Computed values

We ran DFT (PBEsol) on a sheet of ZrSnSe3Te (in the ZrTiSe3Te lattice) and found that its electronic DOS in a window of about ±0.2 eV centered on the Fermi energy is 0.201 states/eV per atom.
We ran MACE-MPA-0 (machine-learned potential) on Bi2MgSnO6 in P4/mmm (remark: without LO-TO splitting) and found that its highest-frequency Γ mode without LO–TO splitting is 783 cm-1.
We ran MS2 on Zr2NbV2Re in C2/m and found that its electronic DOS in a window of about ±0.2 eV centered on the Fermi energy is 1.062 states/eV per atom.
When ordered W0.5Mo0.5S1.5Te0.5 in P2_1/m is calculated with rVV10, the V/N is 21 A^3/atom.
We ran PBE+D3(BJ) on HfSnTe4 in P-3m1 and found that its elastic modulus C33 is 38.93 GPa and its elastic modulus C44 is 8.67 GPa.
We ran PBEsol+U on CuCrS2 (copper chromium disulfide) in R3m and found that its total magnetic moment per atom is 0.8 Bohr magnetons per atom.
When a sheet of Mo2S3Te is calculated with DFT (r2SCAN), the calculated band gap is 1.5 eV.
We ran PET-OMAD-S (machine-learned potential) on ordered Ga1.5Al0.5O3 in R3 (+3% biaxial strain parallel to (0001)) and found that its V/N is 10 A^3/atom.
We ran DFT (r2SCAN) on Ti2NbTa2C5 in R3m (-1.5% uniaxial strain parallel to [0001]) and found that its average lateral strain is 0.346 %.
We ran PBE0 on Sb2S3 (diantimony trisulfide) in R-3m and found that its calculated band gap is 1.1 eV. In the lab, Sb2S3 (Pnma) shows a band gap of 1.7 eV (0 K).
When ordered Ba0.5Sr0.5HfO3 in P4/mmm (+1.6% biaxial strain parallel to (001)) is calculated with RPBE, the calculated band gap is 3.6 eV.
We ran DFT (LDA) on CaSbBr in Fmmm and found that its E_form is -1.3 eV/atom.